First-principles data

Formula	System	Functional	Remark	Result
oxygen vacancy with incorporated nitrogen near the interface between amorphous HfO₂ and the amorphous SiO₂ beneath it	0.3 Å deep in a-HfO₂, measured from interface 1	HISS	one site in one model; a lower structure may be missing; not checked against measurements	reaction energy for defect passivation using N₂ molecules as source or sink of atoms, Fermi level at the middle of the amorphous HfO₂ band gap (exothermic negative) -0.09 eV; passivation reaction energy with NH₃ as source and 3/2 H₂ as by-product, E_F at mid-gap of amorphous HfO₂ (negative if exothermic) 1.13 eV
ordinary Si-Si bond with one extra N, near the interface of Si₄O₅N₂ with Si(001)	distance from interface 1 into the Si: 1.0 Å	HSE06	one site in one model; not checked against measurements	passivation energy relative to N₂ molecules (negative if exothermic) with the Fermi level at Si midgap -0.31 eV; reaction energy for passivation by NH₃ with release of 3/2 H₂ (E_F at Si mid-gap, negative = exothermic) 0.80 eV